Calculated properties

film of cubic ScPt (110) on cubic RbHgF3 (100), coincidence cell 2; r²SCAN+rVV10 (remark: this method failed a lab check: work of separation); work of separation 3.61 J/m²
film of trigonal BaMg2P2 (0001) on cubic SiGe (110), coincidence cell 2; r²SCAN+rVV10; work of separation 1.04 J/m²; shortest distance across 2.34 Å; interface dipole -1.80 eV
film of cubic NaF (100) on orthorhombic RuSb2 (101); r²SCAN+rVV10; work of separation 0.269 J/m²; shortest distance across 2.55 Å; interface dipole -0.962 eV
film of bcc K (110) on cubic HfRu (110); r²SCAN+rVV10; work of separation 1.13 J/m²; shortest distance across 3.19 Å; contact potential -2.03 eV
Pnma BaCu2Se2(101) on Pnma BiF3(100); r²SCAN+rVV10; work of separation 1.45 J/m²; shortest distance across 2.55 Å; interface dipole 0.853 eV
film of orthorhombic Ca2Si (001) on cubic Li2Te (111); r²SCAN+rVV10; work of separation 0.886 J/m²; shortest distance across 2.66 Å; interface dipole -0.0369 eV
Im-3m Na(100) on Im-3m Li(100); r²SCAN+rVV10; work of separation 0.535 J/m²; shortest distance across 2.94 Å; contact potential -0.361 eV
film of α2-Ti3Al (0001) on trigonal Ho2O2Se (0001); r²SCAN+rVV10 (remark: this method failed a lab check: work of separation); work of separation 1.93 J/m²